Calculations on MnFeGaO4 in Imma with r2SCAN+U yield an enthalpy of formation of -2.0 eV atom⁻¹.
Calculations on Na₂Rh₉Tl₂Pb₆ in No. 191 with r2SCAN yield an enthalpy of formation of -0.1 eV atom⁻¹.
With PBE, we obtain for Gd₂O₂(CN₂) (gadolinium dioxymonocyanamide) in No. 164 an atomic volume of 15 Å3/atom.
Calculations on NdMn6GaGe5 in Amm2 with r2SCAN yield an atomic volume of 16 Å3/atom.
Calculations on Pd₄SnSb₁₂ in No. 204 with r2SCAN yield a ρ_calc of 7.68 g/cc, an energy relative to competing phases of 70 meV per atom, a cohesive energy (E_coh) of 3.13 eV atom⁻¹ and a N(E_F) of 0.47 per eV per atom.
Calculations on ScMn₆Ga₂Ge₄ in No. 191 with r2SCAN yield a ρ_calc of 7.14 g/cc, an energy relative to competing phases of 61 meV per atom, a cohesive energy (E_coh) of 3.68 eV atom⁻¹ and a N(E_F) of 0.45 per eV per atom.
Calculations on AgAuTe in No. 7 with r2SCAN+rVV10 yield an atomic volume of 25 Å3/atom.
With PBEsol, we obtain for BaGa₂GeSe₆ (BGGSe) in No. 1 a total magnetic moment per atom of 0.0 μ_B/atom.
With r2SCAN, we obtain for K4Ta3NbO12 in Im-3m an enthalpy of formation of -2.9 eV atom⁻¹.
Calculations on LiNiN in P21/c with r2SCAN+rVV10, with faces that a learned potential relaxed and DFT didn't yield an E_form of a 5 nm particle from MLFF-relaxed slabs not re-relaxed in DFT of -0.190 eV atom⁻¹.
Calculations on KH2I2 in P-4m2 with r2SCAN yield a calculated band gap of 1.7 eV.
With r2SCAN+rVV10, we obtain for BaAuTeF in No. 67 a calculated minimum vertical gap between the valence and conduction bands of 1.90 eV.
Calculations on Sr₂(HSO₄)₂(SO₄) in No. 15 with DD-r2SCANH with spin-orbit coupling yield a DD-r2SCANH minimum direct gap minus fundamental gap of 0.02 eV.
Calculations on CrVO₃(OH) in No. 7 with r2SCAN+U yield an enthalpy of formation of -2.1 eV atom⁻¹.
Calculations on CaCoN in No. 131 with r2SCAN yield an atomic volume of 15 Å3/atom.
Calculations on CuNb₃S₆ in No. 156 with r2SCAN yield a ρ_calc of 4.72 g/cc, an energy relative to competing phases of 3 meV per atom, a cohesive energy (E_coh) of 5.22 eV atom⁻¹ and a N(E_F) of 0.45 per eV per atom.